Simulation summary

the reaction CC(O)CO* → CC(C)O* + O* on Mo(111) was studied in harmonic transition-state theory on RPBE//rev-vdW-DF2, where its log10 of the forward rate constant in s⁻¹ (200 °C) equals 4.5, its log10 of the forward rate constant in s⁻¹ (300 °C) equals 6.0, its log10 of the forward rate constant in s⁻¹ (400 °C) equals 7.1 and its log10 of the backward rate constant in s⁻¹ (300 °C, per site at unit coverages) equals -0.8.
Within harmonic transition-state theory on rev-vdW-DF2, the splitting of molecularly adsorbed I2 into 2 I adatoms on the Si-terminated IrSi(011) facet (axes ordered b < a < c) (remark: this method missed its lab check on barriers; the saddle is mainly another motion than the bond's breaking) is found to have a log10 of the forward rate constant in s⁻¹ (200 °C) of 12.0, a log10 of the forward rate constant in s⁻¹ (300 °C) of 12.0, a log10 of the forward rate constant in s⁻¹ (400 °C) of 12.1, a log10 of the backward rate constant in s⁻¹ (300 °C, per site at unit coverages) of -3.2 and a log10 of the reaction probability per collision from the gas (300 °C) of 0.0.
the reaction CH3CH(CH)NC(CH3)NCH(CH3)CH3* → CH3CH(CH)NC(CH3)NCH(CH2)CH3* + H* on Co(0001) was studied in harmonic transition-state theory on rev-vdW-DF2 (remark: this method missed its lab check on barriers), where its log10 of the forward rate constant in s⁻¹ (200 °C) equals 6.5, its log10 of the forward rate constant in s⁻¹ (300 °C) equals 7.6, its log10 of the forward rate constant in s⁻¹ (400 °C) equals 8.4 and its log10 of the backward rate constant in s⁻¹ (300 °C, per site at unit coverages) equals 6.5.
the reaction Ru(acac)3* → Ru(acac)2* + acac* on Ru(0001) precovered with 3.8 NH per nm² (1.59 nm² cell, acac: acetylacetonate) was studied in harmonic transition-state theory on r2SCAN+rVV10//rev-vdW-DF2 (remark: the same calculation in rev-vdW-DF2 missed its lab check on clean surfaces' barriers; the barrier may be too high, as the path starts above the reactants' lowest state; DFT didn't follow the whole path; may be too fast, as any rise to the separated fragments isn't counted), where its log10 of the forward rate constant in s⁻¹ (200 °C) equals 6.2, its log10 of the forward rate constant in s⁻¹ (300 °C) equals 7.3 and its log10 of the forward rate constant in s⁻¹ (400 °C) equals 8.0.
Within harmonic transition-state theory on RPBE//rev-vdW-DF2, AlH(CH3)Cl(a) → Al(CH3)Cl(a) + H(a) on the Al-terminated (110) face of Al3Ti is found to have a log10 of the forward rate constant in s⁻¹ (200 °C) of 10.1, a log10 of the forward rate constant in s⁻¹ (300 °C) of 10.8, a log10 of the forward rate constant in s⁻¹ (400 °C) of 11.2, a log10 of the backward rate constant in s⁻¹ (300 °C, per site at unit coverages) of 10.9 and a log10 of the reaction probability per collision from the gas (300 °C) of 0.0.
Within harmonic transition-state theory on rev-vdW-DF2, C54-TiSi2(111), Si-terminated: cyclo[CH2CH2CH2CH2CH2CH]* → cyclo[CH2CH2CH2CH2CHCH]* + H* (remark: this method missed its lab check on barriers) is found to have a log10 of the forward rate constant in s⁻¹ (200 °C) of -0.7, a log10 of the forward rate constant in s⁻¹ (300 °C) of 1.6, a log10 of the forward rate constant in s⁻¹ (400 °C) of 3.3 and a log10 of the backward rate constant in s⁻¹ (300 °C, per site at unit coverages) of 4.5.
the reaction SiClI3(a) → SiI3(a) + Cl(a) on δ-Ni2Si(100), Ni termination, b < a < c axis convention was studied in harmonic transition-state theory on rev-vdW-DF2 (remark: this method missed its lab check on barriers; DFT didn't follow the whole path), where its log10 of the forward rate constant in s⁻¹ (200 °C) equals 11.0, its log10 of the forward rate constant in s⁻¹ (300 °C) equals 11.2, its log10 of the forward rate constant in s⁻¹ (400 °C) equals 11.3, its log10 of the backward rate constant in s⁻¹ (300 °C, per site at unit coverages) equals -1.7 and its log10 of the reaction probability per collision from the gas (300 °C) equals 0.0.
Within harmonic transition-state theory on r2SCAN+rVV10//rev-vdW-DF2, the surface reaction SiH3F(a) → SiH2F(a) + H(a) on the Si termination of hexagonal MoSi2(10-11) (remark: the same calculation in rev-vdW-DF2 missed its lab check on barriers; the saddle is mainly another motion than the bond's breaking) is found to have a log10 of the forward rate constant in s⁻¹ (200 °C) of 9.4, a log10 of the forward rate constant in s⁻¹ (300 °C) of 9.8, a log10 of the forward rate constant in s⁻¹ (400 °C) of 10.0 and a log10 of the reaction probability per collision from the gas (300 °C) of -2.9.
CH2CHCHC(a) → CHCHCHC(a) + H(a) on the Si-terminated (110) face of Mo3Si was studied in harmonic transition-state theory on optB88-vdW//rev-vdW-DF2 (remark: the same calculation in rev-vdW-DF2 missed its lab check on barriers), where its log10 of the forward rate constant in s⁻¹ (200 °C) equals 5.2, its log10 of the forward rate constant in s⁻¹ (300 °C) equals 6.5, its log10 of the forward rate constant in s⁻¹ (400 °C) equals 7.4 and its log10 of the backward rate constant in s⁻¹ (300 °C, per site at unit coverages) equals 8.3.
the elementary step c-(CH2CHCHCHCHCH)* → C6H6* + H* over Rh(111) was studied in harmonic transition-state theory on RPBE//rev-vdW-DF2, where its log10 of the forward rate constant in s⁻¹ (200 °C) equals 9.3, its log10 of the forward rate constant in s⁻¹ (300 °C) equals 10.0, its log10 of the forward rate constant in s⁻¹ (400 °C) equals 10.4 and its log10 of the backward rate constant in s⁻¹ (300 °C, per site at unit coverages) equals 5.0.
Within harmonic transition-state theory on rev-vdW-DF2, Ti(HBr)(NH2)Br3(a) → Ti(NH2)Br3(a) + HBr(a), TiN(100), N/Ti termination (remark: this method missed its lab check on barriers; a bond is so stretched that an adsorbate may be little more than its pieces; freeing the products takes more than this barrier; only an estimate, as no saddle converged; a reactant or product has no intact minimum) is found to have a log10 of the forward rate constant in s⁻¹ (200 °C) of 11.6, a log10 of the forward rate constant in s⁻¹ (300 °C) of 11.7 and a log10 of the forward rate constant in s⁻¹ (400 °C) of 11.7.
Within harmonic transition-state theory on optB88-vdW//rev-vdW-DF2, the reaction SiCl* + H* → HCl* + Si* on Si-terminated MnP-type RhSi(011) (axes b < a < c) (remark: the same calculation in rev-vdW-DF2 missed its lab check on barriers) is found to have a log10 of the forward rate constant in s⁻¹ (200 °C, per site at unit coverages) of -1.5, a log10 of the forward rate constant in s⁻¹ (300 °C, per site at unit coverages) of 1.1, a log10 of the forward rate constant in s⁻¹ (400 °C, per site at unit coverages) of 2.9 and a log10 of the backward rate constant in s⁻¹ (300 °C, per site at unit coverages) of 8.6.